{"formula": "MnSe", "sg": "P4/nmm", "xc": "r²SCAN", "mass per unit volume [g/cc]": 4.49, "E_coh [eV per atom]": 3.78, "experimental value": "MnSe (Fm-3m): cohesive energy 680 kJ/mol (heats of formation); MnSe (cubic, Fm-3m): density 5.59 g/cm³ (288 K)"}
{"formula": "Ce8Re13B12", "sg": "R-3m", "xc": "r²SCAN", "mass per unit volume [g/cc]": 12.90, "energy above the convex hull of competing phases [meV atom⁻¹]": -27, "E_coh [eV per atom]": 6.61, "density of states at the Fermi energy [per eV per atom]": 0.86}